{"compound": "cubic ZnPd2Ag", "space_group": "Fm-3m, cubic", "method": "PBEsol", "N(E) within ~0.2 eV of EF [states/eV per atom]": 0.190, "Fermi velocity averaged over the Fermi surface [10⁵ m/s]": 9.408}
{"compound": "tetragonal Sc3Pd2Hg", "space_group": "P4/mmm, tetragonal", "method": "HSE12s", "N(E) within ~0.2 eV of EF [states/eV per atom]": 0.563}
{"compound": "Ta2W4Mo", "space_group": "R-3m", "method": "PBEsol", "N(E) within ~0.2 eV of EF [states/eV per atom]": 0.395}
{"compound": "trigonal TiPt2Se3Te3", "space_group": "P31m, trigonal", "system": "+1.2% biaxial strain in the (0001) plane", "method": "rev-vdW-DF2", "N(E) within ~0.2 eV of EF [states/eV per atom]": 0.210, "total energy per atom referenced to zero strain [meV/atom]": 1.993, "average in-plane stress (σxx + σyy)/2 (tensile > 0) [GPa]": 1.109}
{"compound": "monoclinic Ag2Ga3Sn", "space_group": "C2/m, monoclinic", "method": "optB88-vdW", "N(E) within ~0.2 eV of EF [states/eV per atom]": 0.406}
{"compound": "hexagonal TiFeSi", "space_group": "P6_3/mmc, hexagonal", "method": "PBEsol", "N(E) within ~0.2 eV of EF [states/eV per atom]": 0.892}
{"compound": "PtSi", "space_group": "C2/m", "method": "HSE06", "N(E) within ~0.2 eV of EF [states/eV per atom]": 0.203}
{"compound": "fcc copper", "system": "+1.5% uniaxial strain along [001]", "method": "LDA", "N(E) within ~0.2 eV of EF [states/eV per atom]": 0.288, "Fermi velocity averaged over the Fermi surface [10⁵ m/s]": 11.17, "total energy per atom referenced to zero strain [meV/atom]": 0.755, "stress along the uniaxial loading direction (positive for tension) [GPa]": 1.455}
{"compound": "orthorhombic MnFe5Pd2", "space_group": "Pmmm, orthorhombic", "system": "-1% biaxial strain in the (001) plane", "method": "r2SCAN", "N(E) within ~0.2 eV of EF [states/eV per atom]": 0.640, "spin polarization near the Fermi level [%]": -58.46, "highest spin moment of any atom [Bohr magnetons]": 3.849, "total energy per atom referenced to zero strain [meV/atom]": 1.036, "average in-plane stress (σxx + σyy)/2 (tensile > 0) [GPa]": -1.012}
{"compound": "tetragonal NbPbAs", "space_group": "P4/nmm, tetragonal", "method": "PBEsol", "N(E) within ~0.2 eV of EF [states/eV per atom]": 0.501}
{"compound": "rhombohedral Nb2CS2", "space_group": "R-3m, rhombohedral", "system": "+0.8% uniaxial strain along [11-20]", "method": "mBEEF", "N(E) within ~0.2 eV of EF [states/eV per atom]": 0.314}
{"compound": "trigonal CaMn2P2", "space_group": "P-3m1, trigonal", "method": "PBEsol+SOC", "N(E) within ~0.2 eV of EF [states/eV per atom]": 0.662, "highest spin moment of any atom [Bohr magnetons]": 1.733, "maximum absolute local orbital moment [Bohr magnetons]": 0.009}
{"compound": "MoCl3", "space_group": "Pm-3m", "method": "SCAN+rVV10", "N(E) within ~0.2 eV of EF [states/eV per atom]": 1.113, "Fermi velocity averaged over the Fermi surface [10⁵ m/s]": 3.719}
{"compound": "cubic plutonium monosilicide", "space_group": "Fm-3m, cubic", "method": "GAM", "remark": "not the ground state", "N(E) within ~0.2 eV of EF [states/eV per atom]": 3.913, "Fermi velocity averaged over the Fermi surface [10⁵ m/s]": 1.389, "spin polarization near the Fermi level [%]": 46.75, "highest spin moment of any atom [Bohr magnetons]": 5.304, "energy relative to the Pnma phase [meV/atom]": 902.4}
{"compound": "tetragonal V3Ta5", "space_group": "P4/mmm, tetragonal", "system": "+2% biaxial strain in the (001) plane, other dimensions held", "method": "r2SCAN", "N(E) within ~0.2 eV of EF [states/eV per atom]": 1.637, "average in-plane stress (σxx + σyy)/2 (tensile > 0) [GPa]": 7.921}
{"compound": "tetragonal Ba2PdAu3Ga4", "space_group": "P-4m2, tetragonal", "method": "r2SCAN", "N(E) within ~0.2 eV of EF [states/eV per atom]": 0.487, "shear modulus (VRH average) [GPa]": 21.53, "E_VRH [GPa]": 58.51, "second-order elastic constant C11 [GPa]": 118.4, "second-order elastic constant C12 [GPa]": 38.03, "second-order elastic constant C13 [GPa]": 55.15}
{"compound": "cubic Nb6GaPb", "space_group": "Pm-3, cubic", "method": "PBEsol", "N(E) within ~0.2 eV of EF [states/eV per atom]": 1.453}
{"compound": "ScAuIn", "space_group": "P-62m", "method": "LDA", "N(E) within ~0.2 eV of EF [states/eV per atom]": 0.331}
{"compound": "trigonal NbTi2SSe5", "space_group": "P3m1, trigonal", "method": "HSE06", "N(E) within ~0.2 eV of EF [states/eV per atom]": 0.282}
{"compound": "Heusler MnFe2Si", "system": "+2% biaxial strain in the (001) plane, other dimensions held", "method": "LDA", "N(E) within ~0.2 eV of EF [states/eV per atom]": 0.995, "Fermi velocity averaged over the Fermi surface [10⁵ m/s]": 1.330, "spin polarization near the Fermi level [%]": 96.24, "highest spin moment of any atom [Bohr magnetons]": 2.388, "magnetocrystalline anisotropy per atom (positive favours an easy axis over an easy plane) [meV/atom]": -0.003, "E_MCA/V (easy axis positive) [MJ/m³]": -0.044}
{"compound": "cubic Gd3InO", "space_group": "Pm-3m, cubic", "method": "PBEsol+SOC", "N(E) within ~0.2 eV of EF [states/eV per atom]": 1.268, "highest spin moment of any atom [Bohr magnetons]": 6.774, "maximum absolute local orbital moment [Bohr magnetons]": 0.098}
{"compound": "tetragonal CsAu2PO4", "space_group": "I-42m, tetragonal", "method": "PBEsol", "N(E) within ~0.2 eV of EF [states/eV per atom]": 0.121}
{"compound": "monoclinic InTe2", "space_group": "C2/m, monoclinic", "method": "HSE06", "N(E) within ~0.2 eV of EF [states/eV per atom]": 0.234}
{"compound": "HfMoZr2Si4", "space_group": "Pmmm", "method": "r2SCAN", "N(E) within ~0.2 eV of EF [states/eV per atom]": 0.464}
{"compound": "ordered CdSe0.5Te0.5", "system": "free-standing 2D crystal", "method": "PBEsol", "N(E) within ~0.2 eV of EF [states/eV per atom]": 0.238}
{"compound": "trigonal CoAg2Cu3", "space_group": "P3m1, trigonal", "method": "r2SCAN", "N(E) within ~0.2 eV of EF [states/eV per atom]": 0.427, "highest spin moment of any atom [Bohr magnetons]": 2.021}
{"compound": "FeSi2", "space_group": "Fm-3m", "method": "HSE06", "N(E) within ~0.2 eV of EF [states/eV per atom]": 0.605, "Fermi velocity averaged over the Fermi surface [10⁵ m/s]": 6.772}
{"compound": "Sr2AuHg3", "space_group": "Imm2", "system": "on the lattice of Sr2AuZn3", "method": "PBEsol", "N(E) within ~0.2 eV of EF [states/eV per atom]": 0.559}
{"compound": "monoclinic Ba3SrAu2O", "space_group": "C2/m, monoclinic", "system": "-0.5% uniaxial strain along [010]", "method": "vdW-DF-cx", "N(E) within ~0.2 eV of EF [states/eV per atom]": 0.750}
{"compound": "Ba2CoAuN", "space_group": "P4/mmm", "system": "+0.5% biaxial strain in the (001) plane", "method": "r2SCAN", "N(E) within ~0.2 eV of EF [states/eV per atom]": 0.452, "total energy per atom referenced to zero strain [meV/atom]": 0.375, "average in-plane stress (σxx + σyy)/2 (tensile > 0) [GPa]": 0.679}
{"compound": "orthorhombic Fe5Ga3", "space_group": "Cmmm, orthorhombic", "method": "r2SCAN", "N(E) within ~0.2 eV of EF [states/eV per atom]": 0.704, "spin polarization near the Fermi level [%]": -49.09, "highest spin moment of any atom [Bohr magnetons]": 2.620}
{"compound": "Co2Pd2Ni3", "space_group": "Cm", "system": "+4.5% shear strain between [010] and [100]", "method": "r2SCAN", "N(E) within ~0.2 eV of EF [states/eV per atom]": 0.879, "spin polarization near the Fermi level [%]": -72.80, "highest spin moment of any atom [Bohr magnetons]": 2.069}